Q: What does GGA-PBEsol give for Pb2Cd2SSe3 in R3m (remark: doubtful)?
A: The mean electronic relative permittivity is 8.164 and the long-wavelength refractive index (mean over directions) is 2.857.

Q: What does WC give for Mg1 S2 Sn1 in I-42d, tetragonal?
A: The calculated smallest direct gap is 1.317 eV.

Q: What does GGA-PBEsol give for Mn5Pt4Au in P4/mmm (remark: not the ground state; without LO-TO splitting)?
A: The top optical phonon is 261 cm-1.

Q: What does WC give for La1 Ni1 O2 in P4/mmm, tetragonal (under 15 GPa pressure)?
A: The density of states within about 0.2 eV of the Fermi level is 0.313 states/eV per atom, the mean Fermi velocity is 4.923 10⁵ m/s and the largest spin moment on one atom is 0.053 μB.

Q: What does PET-OMAD-S (machine-learned potential) give for B7As3Bi4 in R3m?
A: The energy of formation is 0.56 eV/atom.

Q: What does r2SCAN+rVV10 give for Br3 C1 F3 Ge1 in C2/m, monoclinic (under 2 GPa pressure)?
A: The mean electron mass is 1.43 m_e.

Task: estimate the HSE result for PdSiSe in Pca21.
Answer: calculated smallest direct gap 0.878 eV

Task: estimate the HSE result for ordered Rb2Al2.5In0.5 in Imm2, orthorhombic ((001) biaxial strain, ε∥ = +2%, ε⊥ = 0).
Answer: calculated band gap 0.39 eV

Task: estimate the GGA-PBEsol result for YCdAsO in P4/nmm (remark: without LO-TO splitting).
Answer: top optical phonon 453 cm-1

Task: estimate the GGA-PBEsol result for P1 Te1 U1 in P4/nmm, tetragonal.
Answer: density 9.771 g/cm³, mean distance to the nearest neighbour 2.861 Å, lattice constant a 4.085 Å, lattice constant c 8.076 Å and mean distance from the Te site to its 5 nearest neighbours 3.152 Å

Task: estimate the GGA-PBEsol result for Hg3 Pb1 Se3 Te1 in Cm, monoclinic.
Answer: density 8.134 g/cm³, mean distance to the nearest neighbour 2.704 Å, lattice constant a 15.56 Å, lattice constant b 4.441 Å, lattice constant c 7.283 Å and β of the conventional cell 107.8 °

Task: estimate the r²SCAN result for Au3 In3 Ni3 Pd1 in P3m1, trigonal (-1.6% (0001) biaxial strain).
Answer: volume 16.9 Å³/atom

Task: estimate the GGA-PBEsol result for Sn2 Y1 in Cmcm, orthorhombic ((001) biaxial strain, ε∥ = +2.4%, ε⊥ = 0).
Answer: density of states within about 0.2 eV of the Fermi level 0.469 states/eV per atom, energy relative to the unstrained cell 12.34 meV/atom and mean in-plane stress, positive in tension 3.128 GPa

Q: What does WC give for Ag3 N1 O4 in P-43m, cubic?
A: The volume is 12.7 Å³/atom.

Task: estimate the HSE result for Al6 As1 N1 P4 in P3m1, trigonal.
Answer: energy of formation -0.64 eV/atom

Task: estimate the PET-OMat-S (machine-learned potential) result for Y5O7 in C2/m (+3% uniaxial strain along [010]).
Answer: volume 14.0 Å³/atom